| Compound | Space group | Method | Hydrostatic bulk modulus [GPa] |
|---|---|---|---|
| Pd5SiTi | P4/mmm, tetragonal | r2SCAN | 189 |
| LaO4Ta | I41/a, tetragonal | r2SCAN | 117 |